Compound  Symmetry  Case  Theory  Remark  Result
CaHfB$_2$O$_6$  R$\bar{3}$, rhombohedral  -  DFT-r2SCAN  -  density 4.98 g/cm³; energy above competing phases -4 meV/atom; cohesive energy 6.97 eV/atom
Nb$_4$Ta$_4$Ag$_7$LiO$_{24}$(112) surface  I4mm, tetragonal  -  DFT-r2SCAN  -  surface energy 1.16 J/m2
ZnHf$_3$C$_2$  P6$_3$/mmc, hexagonal  -  DFT-r2SCAN  -  net magnetic moment 0.00 μB/atom
Sr$_3$Sb$_2$O$_8$(01$\bar{1}$5) surface  R$\bar{3}$m, rhombohedral  -  DFT-r2SCAN  perhaps lowered by a distortion  surface energy 0.69 J/m2
Nd5Ge3C  P63/mcm  (10-11) surface  DFT-r2SCAN  perhaps lowered by a distortion  surface energy 0.99 J/m2
V$_3$Ti$_2$Li$_3$O$_{10}$  C2/m, monoclinic  -  r2SCAN+U  -  density 3.89 g/cm³; energy above competing phases 56 meV/atom
MgB$_2$C$_2$(001) surface  Cmce, orthorhombic  -  DFT-r2SCAN  -  work function 3.74 eV
In2SbAs  P-4m2  interstitial Li  a hydrogen-like model (on r2SCAN+rVV10's band mass)  a hydrogen-like estimate  defect's donor level, below the conduction-band bottom 0.00 eV; defect's deepest level, from the nearer band edge 0.00 eV